Calculated properties

The removal of one surface atom as ZrF4(g) on restructured bare (001) surface of monoclinic ZrO2 following uptake of 11.2 HF per nm² (1.07 nm² surface cell) was studied in r²SCAN+rVV10 (remark: not checked against measurements; a rebuilt layer, which a real surface needn't reach; an upper bound), where its energy required for removal at the least strongly held site found, any ligands being taken from the surface equals 5.43 eV.

Within rev-vdW-DF2//r²SCAN+rVV10, the removal of one surface atom as SiCl(g) on Si(111), with one OH on each top Si atom, after replacing 5.2 OH per nm² by Cl (1.15 nm² cell) (remark: not checked against measurements; an upper bound) is found to have an energy required for removal at the least strongly held site found, any ligands being taken from the surface of 5.64 eV.

The removal of one surface atom as H2O(g) on initially clean Cu2O(111) with 2.4 adsorbed HBr molecules per nm² (1.24 nm² surface cell) was studied in rev-vdW-DF2//r²SCAN+rVV10 (remark: not checked against measurements; a rebuilt layer, which a real surface needn't reach; an upper bound), where its energy required for removal at the least strongly held site found, any ligands being taken from the surface equals 1.06 eV.

Within RPBE//r²SCAN+rVV10, the removal of one surface atom as H2O(g) on initially bare rutile GeO2(110), after adsorbing 8.4 HCl per nm² (1.07 nm² cell) (remark: not checked against measurements; an upper bound; sensitive to the slab's thickness) is found to have an energy required for removal at the least strongly held site found, any ligands being taken from the surface of 0.81 eV.